DFT results

DFT-PBE run on TiNbSi₄ [Amm2], (010) slab, 7.0 Å thin film finished: near-Fermi-level density of states (DOS, window half-width ≈ 0.2 eV) = 0.488 states/eV per atom
DFT-PBE run on In₆AlP₅As₂ [R3m] finished: formation enthalpy = -0.27 eV atom⁻¹
r²SCAN+rVV10 run on MgZnSe₂ [P3m1], (11-20) slab, 8.2 Å thin film finished: ionisation energy = 6.35 eV
MS2 run on wurtzite indium(III) nitride, (11-20) slab, 7.1 Å thin film finished: calculated minimum vertical band gap = 0.689 eV; vs measured: bulk InN (wurtzite, P63mc): band gap = 0.69 eV (0 K)
DFT-PBE run on Si₆CGe₅ [P3m1], neutral Si vacancy (V_{Si}) (site 3 of 6), supercell of 36 atoms finished: mean outward displacement of first-shell atoms from the defect site = -0.324 angstrom, maximum change in position of a host atom = 0.351 angstrom
r²SCAN+rVV10 run on Y₂Al₃InN₆ [C2/m] finished: calculated band gap = 1.88 eV
DFT-PBE run on Sn₄SiGeN₈ [Pm] finished: calculated widest DOS gap near the Fermi level EF = 0.662 eV, calculated E_gap (HOMO-LUMO) = 0.662 eV
DFT-PBEsol run on GeSi₁₅ [Cm], neutral Ge self-interstitial (Geᵢ), Si-rich case, periodic cell with 48 atoms (remark: doubtful) finished: defect formation energy = 0.50 eV
MACE-MPA-0 (machine-learned potential) run on YIrCoSi₂ [I-4m2], neutral interstitial H (Hᵢ), relative to the pure elements, supercell of 25 atoms finished: defect formation energy = 0.12 eV
DFT (LDA) run on MoP [P-6m2], (11-20) surface, 8.0 Å film (remark: doubtful: it includes the strain energy of another functional's geometry) finished: surface energy per unit area = 2.86 J m-2
r²SCAN+rVV10 run on WMo₂VS₈ [Pmm2] finished: near-Fermi-level density of states (DOS, window half-width ≈ 0.4 eV) = 0.226 states/eV per atom
PET-OMat-S (machine-learned potential) run on hP12-tungsten diboride, Mo on the W site (Mo_{W}), sublattice concentration 1/16 finished: energy of substitution = -0.40 eV
DFT-PBEsol run on beta-Sn3N4 [P63/m], (0001) surface, 6.9 Å film finished: calculated band gap = 0.21 eV; vs measured: bulk Sn3N4 (γ, spinel, Fd-3m): band gap = 1.55 eV
DFT-PBEsol run on HfZrGe₂O₈ [I-4m2], neutral Zr on the Ge site (Zr_{Ge}) (site 2 of 2), supercell of 36 atoms finished: mean outward displacement of first-shell atoms from the defect site = 0.150 angstrom, maximum change in position of a host atom = 0.159 angstrom
PET-OMat-S (machine-learned potential) run on Fe [Fd-3m], (001) surface, 6.1 Å film finished: surface energy per unit area = 2.57 J m-2; vs measured: Fe (phase not stated): mean surface energy = 1.95 J/m² (crystal-vapour)
HSEsol run on potassium aluminum tetrafluoride, (100) slab, approximately 7 Å thick, indexed in the unit cell of the ordered structure finished: ionisation energy = 10.74 eV
DFT-PBE run on ZrTaSnS₆, two-dimensional structure finished: work function = 5.59 eV
DFT (LDA) run on Mo₂S₃Se [Cm], two-dimensional structure, 2 monolayers (remark: doubtful) finished: electron affinity (EA) = 4.86 eV
HSE06@PBE run on alumotantite (aluminium tantalate) finished: calculated band gap = 5.29 eV
DFT-PBE run on rock-salt barium telluride, (110) slab, 14.7 Å thin film finished: ionisation energy = 3.55 eV; vs measured: BaTe (cubic, Fm-3m): ionisation energy = 4.8 eV (298 K, photoelectric threshold)
DFT-PBEsol run on Sn₂SSe₃, two-dimensional structure (remark: doubtful) finished: ionisation energy = 5.99 eV
rVV10 run on hexagonal graphite (carbon), neutral single vacancy (V_{C}) (site 1 of 2), supercell of 48 atoms finished: mean outward displacement of first-shell atoms from the defect site = 0.026 angstrom, maximum change in position of a host atom = 0.032 angstrom
DFT-PBE run on LiInOTe [Pmm2], Ga substituting for In, 1 in 8 (remark: doubtful: it includes the strain energy of another functional's geometry) finished: energy of substitution = -0.50 eV
SevenNet-0 (machine-learned potential) run on Hf₂TaC₃ [I4/mmm], (001) slab, 13.6 Å thin film finished: surface energy per unit area = 1.59 J m-2